Task: estimate the r2SCAN+rVV10 result for Y4Te3Se4 (space group #12).
Answer: elastic stiffness constant C44 26.5 GPa, elastic stiffness constant C55 31.9 GPa, elastic stiffness constant C66 24.9 GPa, elastic stiffness constant C15 -4.0 GPa, elastic stiffness constant C25 -0.1 GPa and elastic stiffness constant C35 -1.4 GPa

Q: What does r2SCAN give for Pb2SiS4 (space group P21/c)?
A: The elastic stiffness constant C44 is 12.3 GPa, the elastic stiffness constant C55 is 15.1 GPa, the elastic stiffness constant C66 is 10.7 GPa, the elastic stiffness constant C15 is -5.3 GPa, the elastic stiffness constant C25 is 2.2 GPa and the elastic stiffness constant C35 is 9.0 GPa.

Task: estimate the r2SCAN result for PrMoO4Br (space group #2).
Answer: elastic stiffness constant C11 110 GPa, elastic stiffness constant C12 27.4 GPa, elastic stiffness constant C13 41.6 GPa, elastic stiffness constant C22 127 GPa, elastic stiffness constant C23 20.6 GPa and elastic stiffness constant C33 103 GPa

Task: estimate the r2SCAN+rVV10 result for Hf2TaSe6 (space group C2/m).
Answer: elastic stiffness constant C46 21.7 GPa

Q: What does r2SCAN give for ordered YIn0.25Al0.75 (space group #123)?
A: The elastic stiffness constant C11 is 84.1 GPa, the elastic stiffness constant C12 is 55.8 GPa, the elastic stiffness constant C13 is 56.0 GPa, the elastic stiffness constant C33 is 81.6 GPa, the elastic stiffness constant C44 is 63.9 GPa and the elastic stiffness constant C66 is 64.6 GPa.

Task: estimate the r2SCAN result for Mg3Pt2AuGa3 (space group #189).
Answer: elastic stiffness constant C11 179 GPa, elastic stiffness constant C12 90.7 GPa, elastic stiffness constant C13 87.5 GPa, elastic stiffness constant C33 84.1 GPa and elastic stiffness constant C44 50.9 GPa

Task: estimate the r2SCAN+rVV10 result for IrAsS4 (space group C2/m).
Answer: elastic stiffness constant C11 47.2 GPa, elastic stiffness constant C12 19.4 GPa, elastic stiffness constant C13 43.9 GPa, elastic stiffness constant C22 194 GPa, elastic stiffness constant C23 49.1 GPa and elastic stiffness constant C33 149 GPa

Q: What does r2SCAN give for HfTi3 (space group P63/mmc)?
A: The elastic stiffness constant C11 is 185 GPa, the elastic stiffness constant C12 is 82.8 GPa, the elastic stiffness constant C13 is 74.5 GPa, the elastic stiffness constant C33 is 196 GPa and the elastic stiffness constant C44 is 52.2 GPa.

Task: estimate the r2SCAN result for Fe3Ga (space group #71).
Answer: elastic stiffness constant C11 185 GPa, elastic stiffness constant C12 139 GPa, elastic stiffness constant C13 146 GPa, elastic stiffness constant C22 293 GPa, elastic stiffness constant C23 49.3 GPa and elastic stiffness constant C33 273 GPa

Q: What does r2SCAN give for Ca3ScPd4 (space group #123)?
A: The elastic stiffness constant C11 is 100 GPa, the elastic stiffness constant C12 is 60.0 GPa, the elastic stiffness constant C13 is 50.6 GPa, the elastic stiffness constant C33 is 104 GPa, the elastic stiffness constant C44 is 28.0 GPa and the elastic stiffness constant C66 is 29.9 GPa.

Task: estimate the r2SCAN+rVV10 result for C10H22MgO2 (space group #15).
Answer: elastic stiffness constant C11 20.5 GPa, elastic stiffness constant C12 8.6 GPa, elastic stiffness constant C13 8.9 GPa, elastic stiffness constant C22 15.7 GPa, elastic stiffness constant C23 11.3 GPa and elastic stiffness constant C33 28.7 GPa

Q: What does r2SCAN+U give for Ba2FeF6 (space group Cmce)?
A: The elastic stiffness constant C44 is 24.1 GPa, the elastic stiffness constant C55 is 23.0 GPa and the elastic stiffness constant C66 is 23.1 GPa.